DFT results

According to PBE, In2CTe in R3m, No. 160 has a formation energy of 0.47 eV atom⁻¹.